First-principles data

Compound & Space group & System & Method & Result & expt. \\
\hline
tetragonal Hf8Ru3Pd & #123 & - & DFT (r2SCAN) & lattice parameter along the a axis 3.251 angstrom; cell parameter along the c axis 21.18 angstrom; volumetric mass density 13.63 g/cc; nearest-neighbor distance averaged over all atoms 2.816 angstrom & - \\
orthorhombic ordered Sc0.5Al0.5N & #29 & - & DFT (PBEsol) & conduction-band effective mass 0.81 m_0 & - \\
galena (lead sulphide) & - & (110) plane strained biaxially by +0.5% & GW (G0W0 from PBE) & calculated electronic band gap 0.74 eV & unstrained PbS (Fm-3m): band gap = 0.41 eV (direct) \\
orthorhombic beryllium silicon nitride & - & (001) plane strained biaxially by -0.75% & HSEsol & calculated minimum vertical band gap 6.529 eV & - \\